First-principles data

With DD-PBE0 on HSE06 geometries, we obtain for N on B's site next to a vacancy of B in h-BN (P63/mmc) (at the measured lattice, charge 0, spin 1/2, about Cs symmetry, nucleus: B with 3 N at 1.40 to 1.46 Å, 2.84 Å from the atom with the most spin) an isotropic ¹¹B hyperfine coupling constant of -9.46 MHz, a b(¹¹B) (A∥ = a + 2b) of 2.63 MHz, a ¹¹B quadrupolar coupling constant C_Q of 3.73 MHz and a Voronoi atomic spin population ρ of -0.004 electrons.
With DD-PBE0 on HSE06 geometries, we obtain for a B–Ti defect pair (B_Mg–Ti_Mg) in cubic magnesium oxide (Fm-3m) (charge -1, spin 1, about Cs symmetry, nucleus: B with 1 O at 1.35 Å, 1 Ti at 2.17 Å and 2 Mg at 2.51 Å, part of the defect, 2.17 Å from the atom with the most spin) an isotropic ¹¹B hyperfine coupling constant of 97.7 MHz, a b(¹¹B) (A∥ = a + 2b) of 14.3 MHz and a Voronoi atomic spin population ρ of 0.363 electrons.
Calculations on B on Si's site next to a vacancy of O in HfSiO4 (I41/amd) (charge 0, spin 1/2, about Cs symmetry, nucleus: B with 3 O at 1.39 Å, part of the defect, 4.13 Å from the atom with the most spin) with DD-PBE0 on HSE06 geometries yield an isotropic ¹¹B hyperfine coupling constant of -1.15 MHz, a b(¹¹B) (A∥ = a + 2b) of 1.22 MHz, a ¹¹B quadrupolar coupling constant C_Q of 3.40 MHz and a Voronoi atomic spin population ρ of 0.073 electrons.
Calculations on a B–vacancy defect pair (B_Ga–V_Ga) in zincblende gallium arsenide (F-43m) (charge -2, spin 1/2, about Cs symmetry, nucleus: B with 4 As at 2.13 to 2.16 Å, part of the defect, 2.13 Å from the atom with the most spin) with HSE06 hybrid DFT (remark: in a test radical the isotropic part was over 25% off the all-electron value) yield an isotropic ¹¹B hyperfine coupling constant of -8.57 MHz and a b(¹¹B) (A∥ = a + 2b) of 1.33 MHz.